DFT results

We ran optB88-vdW//rev-vdW-DF2 on the reaction CH3OH* → CH3* + OH* on Ru(10-15) precovered with 2.2 tmm per nm² (1.35 nm² cell, tmm: trimethylenemethane) (remark: the same calculation in rev-vdW-DF2 missed its lab check on clean surfaces' barriers; the layer has a lower arrangement that the search missed; counts from the reactant's rearranged layer; the search may have missed a lower arrangement of the layer) and found that its apparent activation barrier, referenced to the gas-phase reactant is 0.58 eV and its change in transition-state energy from the clean surface, with both energies relative to the gas is 0.41 eV.
When breakdown of Ir(CH2CHCH2)(CO)3* into Ir(CO)3* and CH2CHCH2* on an Ir(111) surface carrying a preadsorbed O layer of 7.4 atoms per nm² (1.61 nm² surface supercell) is calculated with RPBE//rev-vdW-DF2 (remark: the barrier may be far too high, as the path may not begin at the reactant's lowest pose; a lower path, on which other bonds change too, may exist), the apparent activation barrier, referenced to the gas-phase reactant is 1.92 eV and the change in transition-state energy from the clean surface, with both energies relative to the gas is 2.75 eV.
When the surface step HCl_ads → Cl_ads + H_ads on NbSi2(10-12) (Si-terminated) with 13.7 F per nm² preadsorbed (1.53 nm² surface supercell) is calculated with optB88-vdW//rev-vdW-DF2 (remark: the same calculation in rev-vdW-DF2 missed its lab check on clean surfaces' barriers; the surface itself rearranges; the layer rearranges into a higher form than its reference, and a lower one may exist; may include a further rebuilding of the surface; any barrier to entering the layer is left out), the apparent activation barrier, referenced to the gas-phase reactant is 0.03 eV.
We ran RPBE//rev-vdW-DF2 on the splitting of surface-bound SiCl4 into surface-bound SiCl3 and Cl on the Ni/Si-terminated (111) face of NiSi already carrying 6.9 CO adsorbates per square nanometer (1.16 nm² surface supercell) (remark: the surface itself rearranges) and found that its apparent activation barrier, referenced to the gas-phase reactant is 2.94 eV and its change in transition-state energy from the clean surface, with both energies relative to the gas is 1.90 eV.
We ran rev-vdW-DF2 on the reaction Rh(Me-amd)(CO)2* → Rh(CH3NC(CH3)NCH2)(CO)2* + H* on Rh(111) precovered with 11.4 Al per nm² (1.57 nm² cell, Me-amd: N,N'-dimethylacetamidinate) (remark: this method missed its lab check on clean surfaces' barriers; the layer has a lower arrangement that the search missed; the surface itself rearranges; the search may have missed a lower arrangement of the layer) and found that its apparent activation barrier, referenced to the gas-phase reactant is -2.77 eV.
We ran RPBE//rev-vdW-DF2 on the reaction Ni(CO)4* → Ni(CO)3* + CO* on Ni-terminated δ-Ni2Si(100) (axes b < a < c) precovered with 3.8 CO per nm² (1.05 nm² surface supercell) (remark: the layer rearranges into a higher form than its reference, and a lower one may exist; only an estimate, as no saddle converged) and found that its apparent activation barrier, referenced to the gas-phase reactant is -0.23 eV.
When BH3* dissociation into BH2* + H* on the Mo(110) surface at an acac coverage of 2.3 nm⁻² (1.75 nm² cell, acac: acetylacetonate) is calculated with RPBE//rev-vdW-DF2 (remark: the layer has a lower arrangement that the search missed; the barrier may be too high, as the path starts above the reactants' lowest state; any barrier to entering the layer is left out), the apparent activation barrier, referenced to the gas-phase reactant is -1.75 eV.
When the reaction SiH3CH3* → SiH2CH3* + H* on Si-terminated tetragonal MoSi2(112) precovered with 5.6 I per nm² (1.24 nm² cell) is calculated with r2SCAN+rVV10//rev-vdW-DF2 (remark: the same calculation in rev-vdW-DF2 missed its lab check on clean surfaces' barriers; the barrier may be far too high, as the path may not begin at the reactant's lowest pose; the surface itself rearranges; the layer rearranges into a higher form than its reference, and a lower one may exist; the search may have missed a lower arrangement of the layer), the apparent activation barrier, referenced to the gas-phase reactant is 0.69 eV.
When cleavage of Si3H8* into SiH3SiHSiH3* + H* on a TaSi2(10-12) slab terminated by Si and pre-covered by 7.9 CH3O per nm² (1.53 nm² surface supercell) is calculated with r2SCAN+rVV10//rev-vdW-DF2 (remark: the same calculation in rev-vdW-DF2 missed its lab check on clean surfaces' barriers; the layer has a lower arrangement that the search missed; the surface itself rearranges; counts from the reactant's rearranged layer; the top may be too high, as its layer is in a higher form than the reactant's; the search may have missed a lower arrangement of the layer; may include a further rebuilding of the surface; getting through the layer probably has a higher barrier; only an estimate, as no saddle converged; further bonds break past the saddle), the apparent activation barrier, referenced to the gas-phase reactant is 1.07 eV.
We ran RPBE//rev-vdW-DF2 on the reaction SiClF3* → SiClF2* + F* on Co/Si-terminated CoSi2(110) (remark: DFT didn't follow the whole path) and found that its apparent activation barrier, referenced to the gas-phase reactant is 1.44 eV.
We ran rev-vdW-DF2 on the reaction Cu(hfac)(cod)* → Cu(cyclo[CH2CH2CHCHCH2CHCHCH])(hfac)* + H* on Al-terminated θ-CuAl2(001) precovered with 15.9 Al per nm² (1.83 nm² cell, cod: 1,5-cyclooctadiene, hfac: hexafluoroacetylacetonate) (remark: this method missed its lab check on clean surfaces' barriers) and found that its apparent activation barrier, referenced to the gas-phase reactant is -1.33 eV and its change in transition-state energy from the clean surface, with both energies relative to the gas is 0.53 eV.
We ran rev-vdW-DF2 on the reaction Ru(EtCp)2* → Ru(cyclo[C(CHCH3)CHCHCHCH])(EtCp)* + H* on Al-terminated RuAl(100) precovered with 22.3 Ru per nm² (1.61 nm² cell) (remark: this method missed its lab check on clean surfaces' barriers; the search may have missed a lower arrangement of the layer) and found that its apparent activation barrier, referenced to the gas-phase reactant is -5.24 eV.
When the elementary step Co(CH2CHCH2)(CO)3* → Co(CO)3* + CH2CHCH2* on the Co/Si termination of CoSi(100) in the presence of 14.1 preadsorbed Si atoms/nm² (1.56 nm² surface supercell) is calculated with RPBE//rev-vdW-DF2 (remark: the barrier may be far too high, as the path may not begin at the reactant's lowest pose; the surface itself rearranges; DFT didn't follow the whole path), the apparent activation barrier, referenced to the gas-phase reactant is 1.22 eV.
We ran RPBE//rev-vdW-DF2 on the reaction Rh(CH2CHCH2)(CO)2* → Rh(CH2CHCH)(CO)2* + H* on Si-terminated MnP-type RhSi(011) (axes b < a < c) precovered with 12.6 H per nm² (1.58 nm² surface supercell) (remark: the layer rearranges into a higher form than its reference, and a lower one may exist) and found that its apparent activation barrier, referenced to the gas-phase reactant is 2.44 eV and its change in transition-state energy from the clean surface, with both energies relative to the gas is 2.25 eV.
We ran r2SCAN+rVV10//rev-vdW-DF2 on the reaction Ni(CH2CHCH2)2* → Ni(CH2CHCH2)(CH2CCH2)* + H* on Si-terminated NiSi2(111) precovered with 15.6 Ni per nm² (1.15 nm² cell) (remark: the same calculation in rev-vdW-DF2 missed its lab check on clean surfaces' barriers) and found that its apparent activation barrier, referenced to the gas-phase reactant is -1.90 eV.